First-principles data

compound	symmetry	case	theory	remark	net spin on the atom (in its Voronoi cell) [electrons]
4H-SiC	-	H interstitial defect next to Ge incorporated on the Si sublattice, 4H polytype, charge 0, spin 1/2, on the quasi-cubic site of Si, about Cs symmetry, nucleus: Si with 4 C at 1.89 to 1.91 Å and 1 H at 1.93 Å, 1.93 Å from the atom with the most spin	r2SCAN on HSE06 geometries	this charge is never the stable one	0.013
Si	-	substitutional Zn impurity next to a substitutional Sb impurity, charge 0, spin 1/2, about Cs symmetry, nucleus: Si with 4 Si at 2.36 to 2.37 Å, 3.81 Å from the atom with the most spin, mean of 2 alike	r2SCAN on HSE06 geometries	probably depends on the cell's size	0.027
α-quartz SiO2	P3221	Al on Si's site next to F on O's site, charge +1, spin 1/2, about C1 symmetry, nucleus: Si with 4 O at 1.59 to 1.65 Å, 1.65 Å from the atom with the most spin	r2SCAN on HSE06 geometries	HSE06, which gave the structure, may spread the hole too far	-0.010
monoclinic HfO2	P2_1/c, monoclinic	O vacancy next to La incorporated on the Hf sublattice, charge -2, spin 1/2, on the O site with 3 Hf at a mean 2.08 Å, about C1 symmetry, nucleus: La with 7 O at 2.25 to 3.15 Å, part of the defect, 3.49 Å from the atom with the most spin	PBEsol on HSE06 geometries	-	0.040